formula & case & theory & shortest bond from adsorbate N to surface Nb [Å] & largest change in Hf-N bond length on adsorption [Å] & largest change in C-N bond length on adsorption [Å] & largest change in C-H bond length on adsorption [Å] \\
\hline
Hf(NMe2)4 adsorbed on bare Nb(110) & coverage 0.81 per nm², intact & r2SCAN+rVV10 & 2.32 & 0.133 & 0.026 & 0.015 \\